First-principles data

1. rhodium monosilicide [No. 62], antisite disorder, long-range order parameter S = 0.76, with 1 fully ordered and 0 fully disordered: PBEsol (remark: the lattice partly rebuilt itself on relaxing; a cell changed shape, which a film might not allow) minimum interatomic distance r_min for Rh-Rh pairs 2.50 Å, d_min(Rh–Si) 2.22 Å, minimum interatomic distance r_min for Si-Si pairs 2.33 Å